Simulation summary

| Formula | Space group | Case | Method | Calculated E<sub>g</sub> [eV] |
|---|---|---|---|---|
| Ga<sub>3</sub>La | I4/mmm | - | DFT-r2SCAN | 0.00 |
| Li2CrI4 | C2/m | - | DFT-HSE06 | 2.41 |
| Ga<sub>2</sub>BN<sub>2</sub>Sb | P3m1 | - | rev-vdW-DF2 | 0.00 |
| Pb2Ca2SbBiSe | I4mm | - | LAK | 0.68 |
| AlTi<sub>5</sub>ZrAs<sub>2</sub> | Amm2 | - | DFT-HSE06 | 0.00 |
| AgMnSc<sub>2</sub>C | P4/mmm | strained +0.75% in shear between [001] and [110] | revTPSS | 0.00 |
| MnFe3Si4 | R3 | - | TM | 0.00 |
| WMoBa<sub>6</sub>O<sub>12</sub> | R-3 | +1% (10-10) biaxial strain | TPSS | 2.77 |